Calculated properties

- wurtzite AlN doped with 16.7% La on the cation sites, (0001) film, 0% biaxial strain, one Al40La8N48 SQS: GGA-PBEsol (remark: the same calculation in r2SCAN+rVV10 missed its lab check) k_t² 4.7 %
- indium- and yttrium-codoped wurtzite AlN, with 4.17% and 4.17% of cation sites occupied, respectively, fully relaxed, single Al44In2Y2N48 SQS: GGA-PBEsol (remark: the same calculation in r2SCAN+rVV10 missed its lab check) k_t² 8.2 %
- zinc- and hafnium-codoped wurtzite AlN, with 16.7% and 16.7% of cation sites occupied, respectively, fully relaxed, single Al32Zn8Hf8N48 SQS: r2SCAN meta-GGA (remark: the same calculation in r2SCAN+rVV10 missed its lab check) k_t² 11.9 %
- wurtzite GaN doped with 8.33% Sc on the cation sites, (0001) film, -1% biaxial strain, one Ga44Sc4N48 SQS: DFT-LDA (remark: not checked against measurements) k_t² 1.9 %
- magnesium- and germanium-codoped wurtzite GaN, with 12.5% and 12.5% of cation sites occupied, respectively, fully relaxed, single Ga36Mg6Ge6N48 SQS: r2SCAN+rVV10 (remark: not checked against measurements) k_t² 2.1 %
- wurtzite Al0.75Sc0.25N with Y on 8.33% of the cation sites, (0001) film at +1% biaxial strain, one quasi-random Al32Sc12Y4N48 cell: r2SCAN+rVV10 (remark: this method missed its lab check) k_t² 21.4 %
- wurtzite Al0.75Sc0.25N with In on 2.08% of the cation sites, stress-free, one quasi-random Al35Sc12InN48 cell: DFT-LDA (remark: the same calculation in r2SCAN+rVV10 missed its lab check) k_t² 17.8 %
- anion-substituted WZ AlN ([As] = 4.17% of anions), unstrained Al48N46As2 supercell: DFT-LDA (remark: the same calculation in r2SCAN+rVV10 missed its lab check) k_t² 6.7 %
- calcium- and hafnium-codoped wurtzite GaN, with 4.17% and 4.17% of cation sites occupied, respectively, fully relaxed, single Ga44Ca2Hf2N48 SQS: r2SCAN+rVV10 (remark: not checked against measurements) k_t² 2.8 %
- wurtzite Ga0.75Sc0.25N doped with 16.7% B on the cation sites, fully relaxed, single Ga28Sc12B8N48 SQS: r2SCAN meta-GGA (remark: not checked against measurements) k_t² 5.4 %
- magnesium- and silicon-codoped wurtzite GaN, with 8.33% and 8.33% of cation sites occupied, respectively, fully relaxed, single Ga40Mg4Si4N48 SQS: HSE06 hybrid DFT (remark: not checked against measurements) k_t² 1.7 %
- wurtzite Al0.67Sc0.33N doped with 8.33% Ga on the cation sites, (0001) film, +3% biaxial strain, one Al28Sc16Ga4N48 SQS: r2SCAN+rVV10 (remark: this method missed its lab check) k_t² 37.9 %
- wurtzite Al0.75Sc0.25N with Gd on 4.17% of the cation sites, stress-free, one quasi-random Al34Sc12Gd2N48 cell: DFT-LDA (remark: the same calculation in r2SCAN+rVV10 missed its lab check) k_t² 18.4 %
- strontium- and silicon-codoped wurtzite AlN, with 8.33% and 8.33% of cation sites occupied, respectively, fully relaxed, single Al40Sr4Si4N48 SQS: r2SCAN+rVV10 (remark: this method missed its lab check) k_t² 4.6 %
- zinc- and hafnium-codoped wurtzite GaN, with 16.7% and 16.7% of cation sites occupied, respectively, (0001) film, +2% biaxial strain, one Ga32Zn8Hf8N48 SQS: GGA-PBEsol (remark: not checked against measurements) k_t² 14.1 %
- wurtzite AlN doped with 8.33% Sb on the cation sites, fully relaxed, single Al44Sb4N48 SQS: GGA-PBEsol (remark: the same calculation in r2SCAN+rVV10 missed its lab check) k_t² 2.1 %
- wurtzite GaN with B on 8.33% of the cation sites, (0001) film at -2% biaxial strain, one quasi-random Ga44B4N48 cell: DFT-LDA (remark: not checked against measurements) k_t² 0.4 %
- wurtzite Al0.75Sc0.25N with Mg on 8.33% of the cation sites and Ti on 8.33% of the cation sites, stress-free, one quasi-random Al28Sc12Ti4Mg4N48 cell: GGA-PBEsol (remark: the same calculation in r2SCAN+rVV10 missed its lab check) k_t² 25.5 %
- wurtzite GaN doped with 8.33% Dy on the cation sites, fully relaxed, single Ga44Dy4N48 SQS: HSE06 hybrid DFT (remark: not checked against measurements) k_t² 3.2 %
- wurtzite AlN with La on 33.3% of the cation sites, (0001) film at -3% biaxial strain, one quasi-random Al32La16N48 cell: GGA-PBEsol (remark: the same calculation in r2SCAN+rVV10 missed its lab check; functionals disagree widely) k_t² 0.8 %
- wurtzite Al0.75Sc0.25N with Gd on 2.08% of the cation sites, stress-free, one quasi-random Al35Sc12GdN48 cell: GGA-PBEsol (remark: the same calculation in r2SCAN+rVV10 missed its lab check) k_t² 17.4 %
- wurtzite GaN doped with 50% Sc on the cation sites, (0001) film, +3% biaxial strain, one Ga24Sc24N48 SQS: r2SCAN+rVV10 (remark: not checked against measurements) k_t² 41.7 %
- wurtzite AlN doped with 8.33% La on the cation sites, fully relaxed, single Al44La4N48 SQS: DFT-LDA (remark: the same calculation in r2SCAN+rVV10 missed its lab check) k_t² 7.6 %
- wurtzite AlN doped with 8.33% Sc on the cation sites, (0001) film, -1% biaxial strain, one Al44Sc4N48 SQS: DFT-LDA (remark: the same calculation in r2SCAN+rVV10 missed its lab check) k_t² 8.2 %